Computed values

Compound & Space group & Theory & Bulk modulus [GPa] \\
\hline
PtAgBi2 & P-3m1 & PET-OMAD-S (machine-learned potential) & 79 \\